Calculated properties

We ran rev-vdW-DF2 on the band of the skeletal bend at CH bonded to two C and Hf (mixed with the bend of CH bonded to two C and Hf; skeletal bend at Hf bonded to five C, two N and O; the higher in wavenumber of 2 such; 2 modes per cell) at the reacting site after the step O-H* + HfCp(NMe2)3 → O-Hf(C5H5)(NMe2)2* + HNMe2 on Q³ α-cristobalite SiO2(101) surface (4.9 SiOH nm⁻²) (simulation cell of 1.6 nm²) (remark: not checked against measurements; the product may have lower forms) and found that its IR intensity per cell from the dynamic dipole normal to the surface is 0.2 km/mol.

We ran rev-vdW-DF2 on the band of the bend of SiH bonded to three Si (6 modes per cell) at the reacting site before the step Cl* + H* → HCl(g) (at two bonded surface atoms (Si-Cl and Si-H)) on Si(110) covered with hydrogen except at the reacting site (simulation cell of 1.3 nm²) (remark: not checked against measurements) and found that its IR intensity per cell from the dynamic dipole normal to the surface is 3.7 km/mol.